Formula & Space group & Theory & Mixing enthalpy with respect to P4/mmm NbW$_3$ and P4/mmm NbMo$_3$ [meV atom⁻¹] \\
\hline
NbMo$_2$W & No. 123 & RPA@r2SCAN & -17.37 \\
NbMoW$_2$ & No. 123 & RPA@r2SCAN & 19.71 \\
Nb$_2$Mo$_5$W & No. 139 & RPA@r2SCAN & -2.626 \\